Computed values

Compound; Symmetry; Case; Functional; Instantaneous local moment along one axis by DMFT on the frontier bands [μB]
La2FeO2S2; Pccm; bands: pbesol, kelvin: 600; PBEsol+DMFT on the frontier bands at 600 K; 3.9
MgTi2O4; #88; bands: r2scan, kelvin: 600; r2SCAN+DMFT on the frontier bands at 600 K; 1
RuOF2; #36; bands: r2scan, kelvin: 600; r2SCAN+DMFT on the frontier bands at 600 K; 1.97
SrMn2O4; #40; bands: r2scan, kelvin: 600; r2SCAN+DMFT on the frontier bands at 600 K; 3.98